First-principles data

crystal  symmetry  system  method  remark  result
Na2SiS3  Cmc2_1, orthorhombic  -  HSE06  -  theoretical minimum direct band gap 4.29 eV
RbCrMo2O8  P-3  -  r2SCAN+rVV10  -  ΔEf -2.27 eV/atom
RbNaTl2Te4  I422, tetragonal  -  HSE06  -  theoretical band-gap energy 0.54 eV
Na2ZnCo2O5  Cm, monoclinic  -  r2SCAN  -  density 5.48 g/cm³; energy above the lowest-energy combination of other phases 129 meV atom⁻¹; cohesive energy (E_coh) 4.20 eV/atom
Ta2Mo2BP  P-6  -  r2SCAN  -  average volume per atom 13.8 Å³/atom
cubic TiSnO3  Pm-3m  -  r2SCAN+rVV10  -  magnetic moment per atom 0.00 μ_B/atom
NaTaWO6  Imma, orthorhombic  -  r2SCAN  -  magnetic moment per atom 0.00 μ_B/atom
Na2NiIO6  P1, triclinic  double counting: following, kelvin: 600  PBEsol+DMFT at 600 K, paramagnetic  -  largest long-lived local moment of the paramagnet along a single axis from dynamical mean-field theory 1.0 Bohr magnetons; maximum DMFT instantaneous local moment √⟨m_z²⟩ 1.35 Bohr magnetons
rock-salt DyAs  -  -  PBE  4f moments left out  magnetic moment per atom 0.00 μ_B/atom
Cs2ZnSiTe4  C2, monoclinic  -  HSE06  -  theoretical minimum direct band gap 2.52 eV
BiPuTe  I4/mmm, tetragonal  -  r2SCAN+rVV10  -  average volume per atom 30.5 Å³/atom
Ag2Cr4O13  P1  -  r2SCAN+U  -  ΔEf -1.37 eV/atom